Calculated properties

Crystal  Symmetry  Case  Theory  Remark  Result  experiment
B2 SiCo  -  (1 1 0) facet, 5.9 Å film  DFT-PBE  -  surface energy 0.93 J/m2  -
1T-PtSe2  P-3m1  sheet, 2 layers  DFT (LDA)  -  electron affinity 4.90 eV  -
orthorhombic titania  Pnma  F_O (3-fold site), 12.5% F  DFT-PBEsol  -  lattice constant a 5.975 Å; lattice constant b 3.826 Å; lattice constant c 8.924 Å; mean distance from the doped site to its 3 nearest neighbours 2.026 Å; change in volume per atom 3.440 %  -
wurtzite indium(III) antimonide  P63mc  -  SevenNet-l3i5+D3(BJ) (machine-learned potential)  -  energy of formation -0.03 eV/atom  InSb (zincblende, F-43m): formation enthalpy = -30.5 kJ/mol, or -0.158 eV/atom (300 K)
tetragonal Ba4 O12 Ru1 Sn2 Ti1  I4/mmm  -  AM05  doubtful  density of states within about 0.4 eV of the Fermi level 0.189 states/eV per atom; spin polarisation near the Fermi level -70.61 %  -
Al2InGaO6  R3  -  MACE-MPA-0+D3(BJ) (machine-learned potential)  -  elastic constant C44 97.16 GPa; highest zone-centre vibration of the computed cell 692.9 cm⁻¹; energy of mixing from In3GaO6 and Al3GaO6 in the R3 structure 33.81 meV/atom; Poisson's ratio (Hill average) 0.279; longitudinal speed of sound in a polycrystal 7.743 km/s; transverse speed of sound in a polycrystal 4.285 km/s  -
monoclinic Re2Ni4GaAl intermetallic  C2/m  (1 0 0) facet, 7.1 Å film  PET-OMat-S (machine-learned potential)  -  surface energy 2.20 J/m2  -
tetragonal CsRbSe (cesium rubidium selenide)  P4/nmm  (1 0 0) facet, 8.6 Å film  DFT-PBEsol  -  ionization energy 3.27 eV  -
rhombohedral PtTe (platinum telluride)  R-3m  (11-20) facet, 5.9 Å film  DFT-PBE  -  mean distance to the nearest neighbour 2.622 Å; distance between the film's outermost nuclei 4.869 Å; shortest distance between two atoms 2.601 Å  -
trigonal B1 In1 P1 Sb1  P3m1  (11-20) facet, 3.9 Å film  PBE+D3  -  ionization energy 4.99 eV  -
trigonal Ga2InN3 (gallium indium nitride)  P-3m1  (10-10) facet, 10.7 Å film  DFT-PBEsol  -  surface energy 1.66 J/m2  -
trigonal As2 In3 P1  P3m1  (11-20) facet, 6.4 Å film  PBE+D3(BJ)  doubtful: it includes the strain energy of another functional's geometry  surface energy 0.76 J/m2  -
rock-salt lutetium mononitride  -  (0 0 1) facet, 11.8 Å film  DFT-PBE  -  surface energy 1.18 J/m2  -
LiNbO3-type LiOsO3  R3c  (11-20) surface, 10.1 Å film  DFT-PBE  -  density of states within about 0.2 eV of the Fermi level 0.453 states/eV per atom  -
FeCoSi4  C2/m  (100) surface, 12.3 Å film  DFT-r2SCAN  doubtful  density of states within about 0.2 eV of the Fermi level 0.586 states/eV per atom  -
Sn3GeSi2N8  Pm  -  DFT (LDA)  -  energy of formation -0.50 eV/atom  -
cubic Ge1 Si7  P-43m  -  DFT-PBE  -  density 2.688 g/cm³; mean distance to the nearest neighbour 2.377 Å; lattice constant a 5.499 Å; mean distance from Si to its 4 nearest neighbours 2.377 Å; mean distance from Ge to its 4 nearest neighbours 2.409 Å  -
trigonal stannic oxide  P3221  -  SevenNet-0 (machine-learned potential)  -  energy of formation -1.37 eV/atom  SnO2 (tetragonal, P42/mnm): formation enthalpy = -577.63 kJ/mol (298 K)
Sb2Se3  Pnma  -  DFT-r2SCAN  -  calculated smallest direct gap 1.016 eV  smallest direct gap = 1.17 eV (orthorhombic, 298 K)
monoclinic C1 Ge4 Si3 Sn2  Cm  -  DFT-PBEsol  -  density 4.950 g/cm³; mean distance to the nearest neighbour 2.268 Å; lattice constant a 20.43 Å; lattice constant b 3.845 Å; lattice constant c 5.517 Å; β of the conventional cell 105.0 °  -
LiAgCl2  R3m  (11-20) surface, 8.0 Å film  DFT-r2SCAN  doubtful: it includes the strain energy of another functional's geometry  surface energy 0.17 J/m2  -
monoclinic As4 S3 Se3  Cm  freestanding sheet, 1 layer  DFT (LDA)  -  hole mass (harmonic mean over directions) 0.402 m_e  -
ZrSiC2  P63mc  (10-10) surface, 5.7 Å film  DFT-r2SCAN  -  calculated band gap 0.17 eV  -
Heusler NbRu2Al  -  (1 1 0) facet, 6.4 Å film  DFT (LDA)  -  mean distance to the nearest neighbour 2.572 Å; distance between the film's outermost nuclei 4.548 Å; shortest distance between two atoms 2.528 Å  -
tetragonal iron distannide  I4/mcm  -  DFT-PBEsol  not the ground state  lattice constant a 6.434 Å; lattice constant c 5.253 Å; density 8.958 g/cm³; mean distance to the nearest neighbour 2.705 Å; shortest distance between two atoms 2.626 Å  a = 6.539, c = 5.311 Å (CuAl2 type)
HfVO4  P21  -  DFT-PBEsol  -  energy of formation -2.89 eV/atom  -
monoclinic Li4Au2GaAs (lithium gold gallium arsenide)  Cm  -  DFT-r2SCAN  -  density of states within about 0.4 eV of the Fermi level 0.217 states/eV per atom  -
tetragonal NaAlGe (sodium aluminum germanide)  P4/nmm  (1 0 0) facet, 8.3 Å film  DFT-PBEsol  -  mean distance to the nearest neighbour 2.724 Å; distance between the film's outermost nuclei 6.254 Å; shortest distance between two atoms 2.476 Å  -
monoclinic tetratantalum hafnium pentacarbide  C2/m  (1 0 0) facet, 18.3 Å film  DFT-PBE  -  density of states within about 0.2 eV of the Fermi level 0.319 states/eV per atom  -
orthorhombic GaAlN2 (gallium aluminum nitride)  Pmn21  -  DFT-PBE  -  lattice constant a 3.171 Å; lattice constant b 5.496 Å; lattice constant c 5.135 Å; density 4.628 g/cm³; mean distance to the nearest neighbour 1.915 Å; shortest distance between two atoms 1.896 Å  -
rhombohedral Al2 N1 P1  R3m  S_P, 25% S  LAK  -  calculated widest gap near the Fermi level 0.429 eV; calculated gap between filled and empty levels 0.000 eV  -
monoclinic C1 N2 Zr3  P21/m  -  DFT-PBEsol  -  density of states within about 0.4 eV of the Fermi level 0.284 states/eV per atom  -